First-principles data

formula & case & functional & remark & log10 of the ratio of the uptake rate on Cu(111) to that on SiO$_{2}$ at 150 °C & log10 of the ratio of the uptake rate on Cu(111) to that on SiO$_{2}$ at 250 °C & log10 of the ratio of the uptake rate on Cu(111) to that on SiO$_{2}$ at 350 °C \\
\hline
bare Cu(111) vs. a-SiO$_{2}$ (4.1 OH/nm²) & initial uptake of pentakis(dimethylamido)tantalum after the inhibitor bis(dimethylamino)dimethylsilane (100 Pa; a full layer wherever it stays), precursor at 10 Pa & transition-state theory on optB88-vdW//r2SCAN+rVV10 (no better than guessing on published processes) & r2SCAN+rVV10 missed its lab check on sticking probabilities; first steps on ideal surfaces, not a film's selectivity; one patch of a glass that a learned potential made; the slab has a lower form; this approach missed its lab check on selectivity; uptake on Cu(111) may be too high; uptake on SiO2 may be too high & 13.6 & 12.8 & 11.9 \\